Computed values

Q: What does r2SCAN meta-GGA give for Y3Co3Sb4 (space group Fdd2)?
A: The calculated energy band gap is 0.0 eV.

Q: What does HSE06 hybrid DFT give for LiBa2ReN4 (space group P21/m)?
A: The calculated energy band gap is 2.8 eV.

Q: What does DFT (PBE) give for Y2HfOs6 (space group R-3m)?
A: The calculated energy band gap is 0.0 eV.

Q: What does r2SCAN meta-GGA give for Cr2TiSe4 (space group C2/m)?
A: The calculated energy band gap is 0.0 eV.

Task: estimate the r2SCAN+U result for LuFe4Hf3O12 (space group Cmcm).
Answer: calculated energy band gap 1.1 eV

Task: estimate the DFT (PBE) result for Ba2SmMoO6 (space group Fm-3m) (remark: 4f levels left out).
Answer: calculated energy band gap 0.0 eV

Q: What does r2SCAN meta-GGA give for SrCdBi (space group P-6m2)?
A: The calculated energy band gap is 0.0 eV.

Q: What does HSE06 hybrid DFT give for Rb2AuAs (space group Cmcm)?
A: The calculated energy band gap is 1.6 eV.